Ge2 O7 Sc2 in P4₁2₁2 was studied in DFT (r2SCAN), where its ΔH_f equals -2.75 eV per atom.
Co4 Ge1 Sn7 in Amm2 was studied in DFT (r2SCAN), where its ΔH_f equals 0.13 eV per atom.
Within r2SCANh, Ag3SBr in C2 (no spin) is found to have a ΔH_f of -0.29 eV per atom.
Within DFT (r2SCAN), Pt5 Sb1 Y1 in R3̄ is found to have a ΔH_f of -0.73 eV per atom.